Computed values

* LaAl2SiSn (space group P3m1): DFT (PBEsol) formation energy -0.34 eV/atom
* MgS (space group R3m): DFT (PBEsol) static dielectric constant 6.7 [experiment: MgS (rock salt, Fm-3m): static permittivity = 11]
* MgIn2SnN4 (space group I-42m): r2SCAN+D3(BJ)-ATM calculated band gap 0.70 eV
* AuSn2 (space group R-3m), sheared by +2.25% between the [11-20] and [0001] axes: SOGGA density of states within about 0.2 eV of the Fermi level 0.489 states/eV per atom, mean Fermi velocity 9.605 10⁵ m/s, energy relative to the unstrained cell 0.595 meV/atom, shear stress 0.284 GPa
* In4GaP3Sb2 (space group R3m), +1.6% biaxial strain in the (11-20) plane: PET-OMAD-S (machine-learned potential) (remark: without LO-TO splitting) highest zone-center phonon 305 cm-1
* Na2CuGaF6 (space group C2/m): r2SCAN+D4 electron effective mass 0.76 m_e
* TiTa2Nb3 (space group P4/mmm), uniaxially strained by -3% along [110]: OFR2 density of states within about 0.2 eV of the Fermi level 1.639 states/eV per atom, energy relative to the unstrained cell 4.968 meV/atom, uniaxial stress, positive in tension -2.862 GPa
* Ti2CdN (space group Cmcm): optB88-vdW formation energy -1.09 eV/atom
* InAl3Sb2P2 (space group P3m1), uniaxially strained by +0.5% along [1-100]: r2SCAN meta-GGA volume 26.2 Å³/atom
* MgYPt2Al2 (space group P-3m1): DFT-LDA formation energy -0.99 eV/atom
* SnGeO4 (space group I41md): r2SCAN+D3(BJ) (remark: doubtful: it includes the strain energy of another functional's geometry) energy of mixing from GeO2 and SnO2 in the P42/mnm structure 49.75 meV/atom
* MgBeZn4S6 (space group P3m1): revM06 calculated smallest direct gap 5.286 eV
* Mg6CuGa2 (space group P-62m): HSE06 hybrid DFT (remark: doubtful: it includes the strain energy of another functional's geometry) formation energy -0.12 eV/atom
* Pd3Ag (space group Pm-3m), ε_biax = -1.5% in the (001) plane: r2SCAN meta-GGA volume 15.3 Å³/atom
* RbKTe (space group P4/nmm): r2SCAN meta-GGA (remark: doubtful) hole mass (harmonic mean over directions) 1.473 m_e
* AcSCl (space group F-43m), ε_biax = -0.5% in the (111) plane: DFT (PBEsol) static dielectric constant 12.1
* Ti3W2Ru (space group P4/mmm): TPSS volume 15.2 Å³/atom
* Nb2CrMn (space group Fm-3m), on the lattice of Nb2CrRu: r2SCAN meta-GGA (remark: doubtful) mean Fermi velocity 4.813 10⁵ m/s
* InGa2AlP3Sb (space group Cm): GFN1-xTB (tight binding) volume 23.8 Å³/atom
* TaMo8 (space group I4/mmm), at 4.5 GPa: HSE06 hybrid DFT density of states within about 0.2 eV of the Fermi level 0.391 states/eV per atom
* Ag2HgGeTe4 (space group I-4), ε_biax = -0.75% in the (001) plane: SG4 volume 31.1 Å³/atom
* Al3P2N (space group P-4m2): HSE06 hybrid DFT calculated smallest direct gap 2.663 eV
* ZrCoSi2 (space group R-3m): HSE06 hybrid DFT formation energy -0.64 eV/atom
* Cd6S3Se2Te (space group R3m): DFT (PBEsol) bulk modulus 53 GPa
* TiGeTe4 (space group P21212): DFT (PBEsol) volume 27.3 Å³/atom
* TaIrGe (space group P-6m2): rSCAN (remark: doubtful) mean Fermi velocity 4.962 10⁵ m/s
* Ta3TiRh2 (space group P4mm): HSE06 hybrid DFT calculated band gap 0.00 eV
* NaBO2 (space group I-42d), on the lattice of AgBO2: PBEsol+D3(BJ) calculated smallest direct gap 5.540 eV
* LiNCO (space group Cmcm): rVV10 (remark: without LO-TO splitting) highest zone-center phonon 2183 cm-1
* Pb2SnSTe2 (space group P3m1), ε_biax = +1.6% in the (0001) plane: r2SCAN+rVV10 volume 31.0 Å³/atom
* IrSe2 (space group P42/mnm): HSE06 hybrid DFT lowest optical phonon at the zone centre (negative if imaginary) -94.64 cm⁻¹
* WPt5 (space group R32): r2SCAN meta-GGA formation energy -0.16 eV/atom